compound; symmetry; method; remark; excess enthalpy over a mechanical mixture of Amm2 NbW4Mo and Amm2 TaW4Mo [meV atom⁻¹]
Ta-Nb-W-Mo compound TaNbW8Mo2; Cm, no. 8; vdW-DF3-opt2; doubtful: it includes the strain energy of another functional's geometry; -0.106